Simulation summary

Calculations on a Zn atom (neighbours O at 2.00, 2.00, 2.04 and 2.18 Å; H at 1.88 Å; nearest metal In at 3.14 Å; 1.88 Å from the defect) at two interstitial H from a split H2 (charge 0; as one H on metal and a hydroxyl; the metals nearest to either H are Zn at 1.9 Å, In at 1.9 Å, Ga at 2.4 Å, In at 2.5 Å and Zn at 3.2 Å) in amorphous InGaZnO4 of low density (4.75 g/cm³) with r2SCAN (remark: not checked against measurements; a learned potential made the glass; with the core hole its sign may differ) yield a Zn 1s BE shift (initial state only) vs. mean Zn BE of the defect-free film of 0.57 eV and an initial-state ΔBE(Zn 1s) vs. the same atom without the defect of 0.20 eV. With RPBE + harmonic transition-state theory on rescaled rev-vdW-DF2 geometries and vibrations, we obtain for H diffusion into the Al/Ru-terminated RuAl(110) surface (H coverage 1.3 atoms/nm², from the most stable surface site to the most stable subsurface site up to 2.15 Å deep, tunneling neglected) (remark: not checked against measurements) a log₁₀ k (T = 200 °C, k in s⁻¹) of 1.7, a log₁₀ k (T = 300 °C, k in s⁻¹) of 3.7 and a log₁₀ k (T = 400 °C, k in s⁻¹) of 5.1.